reaction Ta(CH3)I4* + H* → TaI4* + CH4* on Al-terminated Al3Ta(110) | optB88-vdW//rev-vdW-DF2 (remark: this method puts whole depositions too far uphill) | reaction energy for separately adsorbed reactants and products: -1.49 eV